Simulation summary

formula & symmetry & case & method & remark & Y 3d BE shift referenced to the same crystallographic site in the pristine host [eV] & Y 3d binding energy minus its site-averaged value in the defect-free lattice [eV] \\
\hline
cubic Y2O3 & Ia-3 & Zr on Y's site next to a vacancy of O, charge +1, on the Y site with 6 O at 2.25 to 2.33 Å, atom: Y with 5 O at 2.23 to 2.29 Å, 2.3 Å from the defect & PBEsol ΔSCF on r²SCAN geometries & such values missed their lab check, which had only other elements & 0.07 & 0.15 \\